Simulation summary

CO2* → CO* + O* over Ru(0001) with a CO precoverage of 9.8 per nm², slab cell with a surface area of 1.02 nm² by rev-vdW-DF2 (remark: not checked against measurements) -> surface reaction energy ΔE, each adsorbate in its own cell -0.62 eV
Al(acac)I2* → Al(acac)I* + I* on the Al/Sc-terminated Al3Sc(111) surface, acac: acetylacetonate by r²SCAN+rVV10//rev-vdW-DF2 (remark: this method puts whole depositions too far uphill) -> surface reaction energy ΔE, each adsorbate in its own cell -0.11 eV
splitting of adsorbed O2 into 2 oxygen adatoms on the (111) surface of iridium precovered with 1.9 ethylcyclopentadienyl ligands per square nanometer, slab cell with a surface area of 1.61 nm² by rev-vdW-DF2 (remark: not checked against measurements) -> surface reaction energy ΔE, each adsorbate in its own cell -2.32 eV
reaction AlCpI2* → AlCpI* + I* on Al/Rh-terminated RhAl(110) by optB88-vdW//rev-vdW-DF2 (remark: this method puts whole depositions too far uphill) -> surface reaction energy ΔE, each adsorbate in its own cell -0.48 eV